Simulation summary

monoclinic MnTeS (P2/m, no. 10) / r2SCAN+rVV10 / product of resistivity and electron mean free path along the least favourable axis: 46.9 ×10⁻¹⁶ Ω m² / degree of spin polarization of the current: 45 %
orthorhombic CaHfNi$_{10}$ (Pmmm, no. 47) / r2SCAN meta-GGA / product of resistivity and electron mean free path along the least favourable axis: 15.4 ×10⁻¹⁶ Ω m² / degree of spin polarization of the current: 8 %
tetragonal Y$_{8}$Ge$_{5}$P (I$\bar{4}$, no. 82) / r2SCAN meta-GGA / product of resistivity and electron mean free path along the least favourable axis: 41.1 ×10⁻¹⁶ Ω m²
rhombohedral AuTi$_{3}$S$_{6}$ (R$\bar{3}$, no. 148) / r2SCAN meta-GGA / product of resistivity and electron mean free path along the least favourable axis: 80.3 ×10⁻¹⁶ Ω m²
Ba5Pd2In (I4/mcm) / r2SCAN meta-GGA / product of resistivity and electron mean free path along the least favourable axis: 71.1 ×10⁻¹⁶ Ω m² / degree of spin polarization of the current: 3 %
orthorhombic Ti$_{5}$Ga$_{2}$Sb$_{2}$ (Cmce, no. 64) / r2SCAN meta-GGA / product of resistivity and electron mean free path along the least favourable axis: 36.2 ×10⁻¹⁶ Ω m²
rhombohedral LaYTe$_{2}$ (R3m, no. 160) / r2SCAN+rVV10 / product of resistivity and electron mean free path along the least favourable axis: 58.6 ×10⁻¹⁶ Ω m²
tetragonal CaIrSi$_{3}$ (I4mm, no. 107) / r2SCAN meta-GGA / product of resistivity and electron mean free path along the least favourable axis: 17.7 ×10⁻¹⁶ Ω m²
tetragonal La$_{2}$Ni$_{4}$GaGe$_{3}$ (P$\bar{4}$m2, no. 115) / r2SCAN meta-GGA / product of resistivity and electron mean free path along the least favourable axis: 26.9 ×10⁻¹⁶ Ω m²
FeRhPt2 (P4/mmm) / r2SCAN meta-GGA / product of resistivity and electron mean free path along the least favourable axis: 14.6 ×10⁻¹⁶ Ω m² / degree of spin polarization of the current: 24 %
orthorhombic TaNbVW (Pmmm, no. 47) / r2SCAN meta-GGA / product of resistivity and electron mean free path along the least favourable axis: 13.7 ×10⁻¹⁶ Ω m²
La2YIr9 (R-3m) / r2SCAN meta-GGA / product of resistivity and electron mean free path along the least favourable axis: 17.2 ×10⁻¹⁶ Ω m²
Pt5Ag2ZnB2 (No. 127) / r2SCAN meta-GGA / product of resistivity and electron mean free path along the least favourable axis: 22.7 ×10⁻¹⁶ Ω m²
hexagonal Hf$_{4}$C$_{3}$As (P6$_{3}$/mmc, no. 194) / r2SCAN meta-GGA / product of resistivity and electron mean free path along the least favourable axis: 91.8 ×10⁻¹⁶ Ω m²
Pd13B2 (P-1) / r2SCAN meta-GGA / product of resistivity and electron mean free path along the least favourable axis: 14.9 ×10⁻¹⁶ Ω m²
hexagonal Zr$_{4}$InC$_{2}$As (P$\bar{6}$m2, no. 187) / r2SCAN meta-GGA / product of resistivity and electron mean free path along the least favourable axis: 67.6 ×10⁻¹⁶ Ω m²
PrNi3 (R-3m) / r2SCAN meta-GGA / product of resistivity and electron mean free path along the least favourable axis: 19.4 ×10⁻¹⁶ Ω m² / degree of spin polarization of the current: 19 %
hexagonal ScZnSn (P6$_{3}$/mmc, no. 194) / r2SCAN meta-GGA / product of resistivity and electron mean free path along the least favourable axis: 60.2 ×10⁻¹⁶ Ω m²
orthorhombic Sc$_{2}$RhPdGa$_{4}$ (Amm2, no. 38) / r2SCAN meta-GGA / product of resistivity and electron mean free path along the least favourable axis: 17.3 ×10⁻¹⁶ Ω m²
CaSc5 (Cm) / r2SCAN meta-GGA / product of resistivity and electron mean free path along the least favourable axis: 139 ×10⁻¹⁶ Ω m²
orthorhombic SrRhBi$_{2}$ (Cmcm, no. 63) / r2SCAN+rVV10 / product of resistivity and electron mean free path along the least favourable axis: 49.7 ×10⁻¹⁶ Ω m²
monoclinic Y$_{3}$Pt$_{2}$Ga$_{4}$ (C2/m, no. 12) / r2SCAN meta-GGA / product of resistivity and electron mean free path along the least favourable axis: 49.3 ×10⁻¹⁶ Ω m²
tetragonal Ca$_{2}$Rh$_{4}$Ga$_{3}$Ge (P$\bar{4}$m2, no. 115) / r2SCAN meta-GGA / product of resistivity and electron mean free path along the least favourable axis: 28.8 ×10⁻¹⁶ Ω m²
orthorhombic La$_{3}$ZrAs$_{4}$ (Cmmm, no. 65) / r2SCAN+rVV10 / product of resistivity and electron mean free path along the least favourable axis: 28.9 ×10⁻¹⁶ Ω m²